{"compound": "Ti substituting for Si at the coincidence interface of tetragonal WSi₂(110) with N-terminated TiN(111)", "system": "one impurity atom per 0.71 nm², near-coincidence match of 4:9 surface cells, in-plane rotation 0.2°, misfit accommodated by straining TiN 1.2% and 0.4%", "method": "DFT-r2SCAN", "remark": "not checked against measurements; an idealized interface, with no sites tried inside the TiN; the fracture surfaces are metastable", "free-surface segregation energy (substitutional, bulk WSi₂ reference, solute on the WSi₂ fracture face, negative = binding) [eV]": -2.46}